PET-OMat-S (machine-learned potential) predicts that BMoV in Cmcm, orthorhombic has a lowest q = 0 optical phonon frequency ν$_{opt}$ (minus sign if imaginary) of 157.3 cm-1.
PET-OMat-S (machine-learned potential) predicts that Co$_{4}$Fe$_{2}$MnPd$_{2}$ in P3m1, trigonal has a lowest q = 0 optical phonon frequency ν$_{opt}$ (minus sign if imaginary) of 18.66 cm-1.